Simulation summary

Q: What does DFT (PBEsol) give for CrScGe₂ [#63]?
A: The net moment is 0.4 μB per atom.

Q: What does hybrid DFT (HSE06) give for cubic SrSnO3 [Pm-3m]?
A: The calculated band gap is 2.6 eV.
In experiments on SrSnO3 (Pnma), the band gap is 3.93 eV.

Task: estimate the DFT (PBEsol) result for CdZnNF [#156] (external pressure of 5 GPa).
Answer: volume 14 Å³ per atom

Q: What does rVV10 give for TaTiS₄ [#164] (remark: doubtful: it includes the strain energy of another functional's geometry)?
A: The energy of formation is -1.3 eV per atom.

Q: What does r2SCAN+SOC give for Sn₂TiSe₆ [#148]?
A: The density of states within about 0.2 eV of the Fermi level is 0.316 states/eV per atom.

Task: estimate the DFT (PBEsol) result for Pt3Ag2Cu7 [P-4m2].
Answer: calculated band gap 0.0 eV

Q: What does DFT (PBE) give for Al₂InN₃ [#36] (+2% biaxial strain parallel to (001))?
A: The mean electron mass is 0.24 electron masses.

Task: estimate the PET-MAD-S 1.6 (machine-learned potential) result for Sc₄InN₅ [#87].
Answer: volume 12 Å³ per atom